Computed values

[r2SCAN+U+rVV10] tetragonal Cu2PbO4 [I4_1/a], (211) face (remark: may be polar): surface energy = 1.35 J/m²
[r2SCAN+rVV10] triclinic ThMnBi26AsSe18S2 [P1] (remark: the magnetic order is undecided): magnetic moment = 0.10 μB per atom
[r²SCAN] cubic Co4GeSi7 [Fd-3m]: bulk modulus = 191 GPa
[HSEsol] monoclinic Al16PtPb7Se16S16 [C2]: density = 4.78 g/cm³
[r²SCAN] Mg3Ga6Al4Sn3P16 [P-43n]: volume = 22.0 Å³ per atom
[r²SCAN] trigonal BiBeO5P [P3_1], (11-20) face: surface energy = 0.75 J/m²
[r²SCAN] orthorhombic Ti3MgN4 [Cmmm]: volume = 9.5 Å³ per atom
[r²SCAN] WP [I41md]: density = 12.09 g/cm³, cohesive energy = 5.94 eV/atom, states at Fermi level = 0.469 per eV per atom; vs experiment: WP (MnP type, Pnma): density = 12.06 g/cm³ (direct density measurement)
[r2SCAN+rVV10] monoclinic Cd2Ca3O5 [C2/m]: bulk modulus = 131 GPa
[r²SCAN] monoclinic molybdenum trioxide [P2/c]: density = 4.41 g/cm³, energy above competing phases = -33 meV/atom, cohesive energy = 5.61 eV/atom; vs experiment: MoO3 (Pnma): density = 4.7 g/cm³ (given as relative density); MoO3 (rhombic, Pnma): cohesive energy = 5.5367 eV per atom (0 K)
[r2SCAN+rVV10] monoclinic GaCuTeSe [Cc]: formation energy = -0.42 eV per atom
[r²SCAN] tetragonal Ir2SrAs2 [I4/mmm], (116) face: work function = 3.52 eV